Calculated properties

Ta [Im-3m], Zn on Ta's site
functional: PBEsol + defect scattering theory
Δρ<sub>0</sub>/c in the dilute limit: 4.78 μΩ cm per at.%

tetragonal (P42/nmc) ZrO2 with La on 12.5% of the cation sites and compensating vacancies on 3.12% of the O sites, with the dopants clustered on neighbouring sites, stress-free, Zr28La4O62 cell
functional: DFT-PBEsol
remark: not checked against measurements; the tetragonal cell is distorted, and is tetragonal only on average; the atoms moved further after the cell was relaxed, which leaves some stress
smallest of the three pseudocubic lattice parameters: 5.139 angstrom
intermediate edge length of the pseudocubic cell: 5.150 angstrom
longest edge of the pseudocubic cell: 5.211 angstrom

TaHBr<sub>4</sub>(a) + H(a) → TaBr<sub>4</sub>(a) + H<sub>2</sub>(a) on Al<sub>3</sub>Ta(110) (Al-terminated)
functional: harmonic transition-state theory on RPBE//rev-vdW-DF2
log10 of the forward rate constant in site⁻¹ s⁻¹ at 200 °C and unit coverages: 1.1
log10 of the forward rate constant in site⁻¹ s⁻¹ at 300 °C and unit coverages: 3.3
log10 of the forward rate constant in site⁻¹ s⁻¹ at 400 °C and unit coverages: 4.8
base-10 logarithm of the per-site reverse rate constant in s⁻¹ at 300 °C and unit coverages: -1.7

Si–O bond cleavage by NH<sub>3</sub> in the low-k organosilicate cluster model Si(CH<sub>3</sub>)<sub>3</sub>-OSiH<sub>3</sub> in aqueous solution, 3 further explicit waters, etchant at 1 mol/L, associative path
functional: r²SCAN-D4/SMD//B3LYP-D4
remark: this method missed its lab check
Δ‡G at 25 °C (greatest increase from the reactants or any preceding local minimum): 106.3 kJ mol⁻¹
log10 of the per-bond transition state theory rate in s⁻¹ at 25 °C in 1 M etchant: -5.8

calcium–molybdenum neutral-atom pair in isolation, lowest electronic state found, relative to the separate atoms
functional: scalar-relativistic CCSD(T)
remark: not checked against measurements
energy relative to the separated atoms at R = 0.35 Å: 4068.1 eV
energy relative to the separated atoms at R = 0.4 Å: 2811.5 eV
energy relative to the separated atoms at R = 0.45 Å: 2013.8 eV
energy relative to the separated atoms at R = 0.5 Å: 1486.4 eV
energy relative to the separated atoms at R = 0.6 Å: 858.7 eV
energy relative to the separated atoms at R = 0.7 Å: 520.0 eV

vanadium–lanthanum neutral-atom pair in isolation, lowest electronic state found, classical scattering by the repulsive part of the potential, by centre-of-mass energy
functional: scalar-relativistic PBE0
remark: not checked against measurements
MTCS at 100 eV: 4.32 Å²
MTCS at 300 eV: 2.74 Å²
MTCS at 1000 eV: 1.47 Å²
MTCS at 3000 eV: 0.772 Å²

an extra Sb atom in organosilicate glass (SiCOH) with two methyl groups to three Si, Fermi level at mid-gap
functional: HSE06 on r²SCAN geometries
remark: not checked against measurements; the glass is a bond-switching model
equilibrium charge state: 0.00 e

gas-phase dissociative electron attachment e⁻ + Ga(C5Me5)Me2 → Ga(C5Me5)Me⁻ (rearranged) + CH3
functional: B2GP-PLYP-D3(BJ)//ωB97X-D3(BJ)
remark: not checked against measurements
thermochemical threshold at 0 K: 1.56 eV

hydroxylated (0001) surface of α-Al<sub>2</sub>O<sub>3</sub> with a bridging OH density of 15.3 nm⁻², reaction O-H* + B2H6 → O-B2H5* + H2 (first ligand exchange), 1.37 nm² cell
functional: ωB97M-V//r²SCAN+rVV10
remark: r2SCAN+rVV10 missed its lab check on barriers; a lower path may exist; other bonds change too
E<sub>a</sub> from an intermediate: 2.31 eV
saddle-point energy relative to the separated reactants: 1.61 eV
reverse barrier height with respect to the products in their adsorbed state: 0.69 eV
ΔE‡_overall, largest rise from any state to a subsequent one, desorption step included: 2.31 eV

Mn substituting for Ti at the (011) twin boundary in C54 TiSi2, 3.53 solute atoms per nm², with a the shortest axis and c the longest
functional: DFT-r2SCAN
remark: the solute's site lies off the boundary plane
minimum Mn–Si separation: 2.42 angstrom
Bader charge of the Mn solute: 0.34 e
solute-induced expansion normal to the boundary (relative to the clean boundary): -0.08 angstrom

one Sr atom on free-standing pristine monolayer 1H-MoSe2
functional: RPBE on r²SCAN+rVV10 geometries
remark: the same calculation in r2SCAN+rVV10 missed its lab check
binding energy at the most stable site, relative to the free atom (positive = bound): 0.41 eV
saddle-point energy for permeation relative to the free atom: 5.09 eV

a free-standing (110) film of 8 cation layers cut from monoclinic (P21/c) Hf0.5Zr0.5O2, Hf and Zr in alternate planes, with 5 H2O taken up on each face per 38 Å² cell
functional: r²SCAN+rVV10
remark: not checked against measurements
tensile surface stress along the 5.27 Å in-plane lattice vector (compression negative): 0.04 N/m
surface stress τ transverse to the 5.27 Å unit-cell edge (τ > 0 tensile): -0.32 N/m
magnitude of the shear component of the surface stress along the 5.27 Å axis: 0.33 N/m